Computed values

[r2SCAN] KSrAsO4·8H2O in I41md: electron density-of-states effective mass = 0.55 m_0, CB effective density of states at room temperature = 1e+19 cm^-3, energy difference between the first and second conduction bands = 0.93 eV, hole effective mass = 22 m_0, m*_DOS,h = 13 m_0, N_V (300 K) = 1.2e+21 cm^-3
[r2SCAN] Ta4Nb4Mo in I4/mmm: incompressibility = 197 GPa
[r2SCAN+rVV10] niobium selenide (NbSe₃) in P2₁/m, #11: mean atoms-in-molecules (AIM) basin volume for Nb = 12.9 Å³, mean atoms-in-molecules (AIM) basin volume for Se = 24.7 Å³
[r2SCAN] RbAg₂(CO₃)₂ in P1̄, #2: unscreened Drude plasma energy = 1.44 eV, smallest principal Drude plasma energy ħω_p = 0.11 eV, energy of the lowest plasmon mode = 1.30 eV, interband absorption onset energy = 0.33 eV, width Δ(ħω) of the transparency band above the plasmon = 0.58 eV, solar energy absorption of an opaque layer = 83 %
[r2SCAN] lanthanum scandium iridium oxide (LaScIrO₆) in P3̄1c, #163, 193Ir Mössbauer parameters: Ir Mössbauer shift δ (w.r.t. Ir metal) = 0.87 mm/s
[r2SCAN] Sr2Ir3CuSn4 in P-4m2: ρλ along the worst axis = 41.9 ×10⁻¹⁶ Ω m²
[r2SCAN] Cr-Al compound CrAl₂ in Pnma, #62: optical reflectivity R at 450 nm = 53 %, optical reflectivity R at 550 nm = 56 %, optical reflectivity R at 633 nm = 59 %, optical reflectivity R at 650 nm = 60 %
[r2SCAN] CaLaY4 in C2/m: G-modulus = 21.6 GPa, E-modulus = 53.0 GPa, Poisson ratio (ν) = 0.23, theoretical density = 4.18 g cm⁻³, bulk modulus of elasticity = 32.7 GPa, elastic anisotropy (universal index) = 0.31
[r2SCAN] Ti-Pt-Au compound Ti₃Pt₂Au in P4/mmm, #123: net magnetization = 0.00 Bohr magnetons per atom
[r2SCAN] ZrGa2 in Imma: Zr 4d partial density of states at the Fermi level per eV per Zr atom = 0.32, Ga 4s partial density of states at the Fermi level per eV per Ga atom = 0.005, Ga 4p partial density of states at the Fermi level per eV per Ga atom = 0.055
[r2SCAN] Au₂SbSe in R3̄m, #166: EFG tensor eigenvalue V_zz for Sb = -6.71 ×10²¹ V/m², EFG asymmetry (Sb) = 0.00, magnitude of the Sb quadrupole coupling constant = 88.1 MHz, highest nuclear quadrupole resonance frequency of antimony = 26.4 MHz, EFG tensor eigenvalue V_zz for Se = 8.25 ×10²¹ V/m², EFG asymmetry (Se) = 0.00
[r2SCAN] Hf-Rh-Zn compound HfRh₃Zn₂ in P3̄m1, #164: shortest Rh–Zn bond length = 2.58 Å, shortest Hf–Rh bond length = 2.64 Å
[r2SCAN] Hf3Zr3MnTe2 in P-62m: Zr local moment = -0.11 μ_B, Mn local moment = 2.57 μ_B
[r2SCAN] ZrTaMn2Ir2Al2 in P-4m2: Zr 4d partial density of states at the Fermi level per eV per Zr atom = 0.37, Ta 5d partial density of states at the Fermi level per eV per Ta atom = 0.60, Mn 3d partial density of states at the Fermi level per eV per Mn atom = 1.04, Ir 5d partial density of states at the Fermi level per eV per Ir atom = 0.30, Al 3p partial density of states at the Fermi level per eV per Al atom = 0.11
[r2SCAN+rVV10] Sr2OIBr in C2/m: electron density-of-states effective mass = 0.38 m_0, CB effective density of states at room temperature = 5.8e+18 cm^-3, energy difference between the first and second conduction bands = 0.23 eV, hole effective mass = 5.2 m_0, m*_DOS,h = 12 m_0, N_V (300 K) = 9.9e+20 cm^-3
[r2SCAN] Ba-Ca-Pd-Sn compound BaCaPd₄Sn₂ in P6̄m2, #187: ΔE_f = -0.73 eV atom⁻¹